trigonal W$_{2}$Mo$_{2}$SSe$_{7}$ in P3m1, Nb$_{W}$ (site 2 of 2), 1 in 6
functional: HSEsol
remark: doubtful
net spin moment of the cell: 0.500 μB
largest spin moment on one atom: 0.139 μB

orthorhombic PbSn$_{3}$O$_{8}$ in Cmmm, Vac$_{Sn}^{×}$ (site 2 of 2), 24-atom cell
functional: PBE+D3(BJ)
net spin moment of the cell: 4 μB
largest spin moment on one atom: 0.595 μB

monoclinic ordered In$_{0.375}$Al$_{0.625}$P in Cm, Hg$_{Al}$ (site 4 of 5), 1 in 10
functional: PBE+D3(BJ)
remark: doubtful
net spin moment of the cell: 0.268 μB
largest spin moment on one atom: 0.052 μB

β-LaSc3B4O12 in R32, Ge substituting for B (site 1 of 2), 12.5% Ge
functional: GGA-PBEsol
net spin moment of the cell: 1 μB
largest spin moment on one atom: 0.092 μB

rhombohedral Na$_{2}$Sb$_{4}$O$_{11}$ in R-3c, Vac$_{Na}^{×}$, 34-atom cell
functional: GGA-PBEsol
net spin moment of the cell: 0.938 μB
largest spin moment on one atom: 0.101 μB

rhombohedral ordered PbS$_{0.5}$Se$_{0.5}$ in R-3m, Pb$_{Se}^{×}$, 28-atom cell
functional: GGA-PBEsol
remark: doubtful
net spin moment of the cell: 0.189 μB
largest spin moment on one atom: 0.030 μB

GeSi2N4 in P21/m, neutral N vacancy (site 1 of 4), 28-atom cell
functional: GGA-PBEsol
remark: doubtful: the moment doesn't fit the electron count, so bands are partly filled on this k-mesh
net spin moment of the cell: 0.874 μB
largest spin moment on one atom: 0.203 μB

gamma-calcium sulfate in P6$_{2}$22, Vac$_{Ca}^{×}$, 36-atom cell
functional: GGA-PBEsol
net spin moment of the cell: 2 μB
largest spin moment on one atom: 0.164 μB

orthorhombic barium zirconate (BaZrO$_{3}$) in Cmmm, N$_{O}$ (site 2 of 2), under +0.8% of biaxial strain in the (110) plane, 16.7% N
functional: GGA-PBE
net spin moment of the cell: 1 μB
largest spin moment on one atom: 0.502 μB

monoclinic VBrCl in Cm, S$_{Br}$, 1 in 12
functional: PBE+D3(BJ)
net spin moment of the cell: 1 μB
largest spin moment on one atom: 2.335 μB

trigonal ordered In$_{0.5}$Al$_{0.5}$N in P3m1, C$_{N}$ (site 5 of 6), 5.56% C
functional: GGA-PBE
remark: doubtful
net spin moment of the cell: 0.120 μB
largest spin moment on one atom: 0.058 μB

trigonal GaY$_{2}$N$_{3}$ in P3m1, Vac$_{Y}^{×}$ (site 1 of 4), 36-atom cell
functional: PW91
net spin moment of the cell: 2.991 μB
largest spin moment on one atom: 0.237 μB

tetragonal RbPb$_{2}$I$_{5}$ in I4/mcm, Se$_{I}$ (4-fold site), 10% Se
functional: GGA-PBEsol
net spin moment of the cell: 1 μB
largest spin moment on one atom: 0.433 μB

monoclinic TaNbO$_{5}$ in Pm, N$_{O}$ (site 3 of 5), 20% N
functional: mBJ
net spin moment of the cell: 1 μB
largest spin moment on one atom: 0.586 μB

orthorhombic ordered Sn$_{0.75}$Ge$_{0.25}$O$_{2}$ in Immm, As$_{O}$ (site 3 of 3), 1 in 16
functional: GGA-PBEsol
remark: doubtful
net spin moment of the cell: 0.407 μB
largest spin moment on one atom: 0.044 μB

monoclinic ZnAl$_{6}$SnN$_{8}$ in Pm, C$_{N}$ (site 4 of 6), 1 in 16
functional: GGA-PBE
net spin moment of the cell: 0.925 μB
largest spin moment on one atom: 0.142 μB